At the r²SCAN level, fluorite-type CoH2 shows a largest atomic magnetic moment of 1.32 μB, a magnetisation μ0M of 0.00 T, an abs((N_↑ − N_↓)/(N_↑ + N_↓)) at EF of 0.0 % and an energy change from FM to the most stable non-FM ordering of -73 meV per magnetic atom.

At the r²SCAN level, Ni6Ge2B (P-62m) shows a density ρ of 8.81 g/cm³, an energy above the convex hull of competing phases of -5 meV/atom, a cohesive energy of 4.93 eV per atom and a N(EF) of 0.48 per eV per atom.

According to r²SCAN, BiBr3La2O3 (Cmme) has a total magnetic moment per atom of 0.00 μB/atom.

At the r²SCAN+U level, O7P2V (P21/c) (element: Li) shows a calculated electronic band gap with the voids filled by Li atoms of 1.64 eV.

At the r²SCAN level, Ge2Ni4SiSn (Pm) shows a formation energy per atom of -0.24 eV per atom.

According to AFQMC on cohesion (with the RPA's size correction), Cu2GeS4Sr (I-42m) has an auxiliary-field QMC cohesive energy E_coh of 4.06 eV per atom and a ratio of the correlation contribution to the total cohesive energy of 42 %.

According to r²SCAN, B2CePt2 (Fddd) has a calculated bandgap of 0.00 eV.

At the r²SCAN+D4 level, V2F7 (P2/c) shows a cell volume per atom of 13.2 Å³ per atom.

According to r²SCAN+rVV10, BiTe2Tl (P-3m1) has a density ρ of 7.95 g/cm³, an energy above the convex hull of competing phases of 7 meV/atom and a cohesive energy of 2.82 eV per atom. As measured, BiTe2Tl (R-3m) has a density of 8.06 g/cm³.

At the r²SCAN level, CO3Sr (P212121) shows a formation energy per atom of -2.41 eV per atom. In experiments on CO3Sr (Pnma), the formation enthalpy is -1220.1 kJ/mol, or -2.5291 eV/atom (298 K).

According to r²SCAN+rVV10, beta-O2Se (Pmc21) has an energy above the convex hull of competing phases of -194 meV/atom.

At the r²SCAN+U level, cubic perovskite SrFeO3 (Pm-3m) shows a cell volume per atom of 11.4 Å³ per atom.

At the r²SCAN level, EuCuP (I41md) shows a cell volume per atom of 19.3 Å³ per atom.

At the r²SCAN+U level, Ca3Cl2Fe2O5 (Imm2) shows a formation energy per atom of -2.50 eV per atom.

At the r²SCAN level, B6La (Pm-3m) shows a bulk modulus of 181 GPa. Experiment gives it a bulk modulus of 163.2 GPa (single crystal, 300 K, derived from measured elastic constants, sound velocity).

According to r²SCAN+rVV10, Co2GeO6Rb (P312) has a bulk modulus of 79 GPa.